{"formula": "Ta3N5", "case": "(001) film, thickness t ≈ 10 Å", "xc": "GGA-PBE", "electron affinity χ [eV]": 3.47}
{"formula": "(0001) β-Sn3N4 surface", "sg": "P6_3/m, No. 176", "case": "d_slab = 6.9 Å", "xc": "GGA-PBEsol", "electron affinity χ [eV]": 5.06}
{"formula": "Ge7C", "sg": "P-43m", "xc": "GFN1-xTB (tight binding)", "bulk modulus K [GPa]": 84}
{"formula": "(110) MnCoPdNi surface", "sg": "Pmm2, No. 25", "case": "d_slab = 8.5 Å", "xc": "GGA-PBEsol", "electronic DOS in a window of about ±0.2 eV centered on the Fermi energy [states/eV per atom]": 0.978, "degree of spin polarisation around EF [%]": -52.50, "maximum atom-resolved spin moment [Bohr magnetons]": 3.744}
{"formula": "MgZnSe2", "sg": "R3m", "case": "(11-20) surface, 4.1 Å film", "xc": "RPBE", "calculated direct band gap [eV]": 2.839}
{"formula": "ordered Si2.5Ge0.5C2", "sg": "Cm, No. 8", "case": "B substitutional on Si (site 3 of 5), 1/15 substitution", "xc": "GGA-PBE", "remark": "doubtful: it includes the strain energy of another functional's geometry", "substitution energy [eV]": -0.01}
{"formula": "GaVC2", "sg": "R3m, No. 160", "case": "neutral Ga on the vanadium site, 28-atom host supercell", "xc": "GGA-PBEsol", "remark": "doubtful", "total magnetization of the cell [Bohr magnetons]": 0.158, "maximum atom-resolved spin moment [Bohr magnetons]": 0.026}
{"formula": "HfWFe2", "sg": "P4/mmm", "case": "(110) surface, 6.4 Å film", "xc": "GGA-PBEsol", "net spin moment [μB per atom]": 0.10}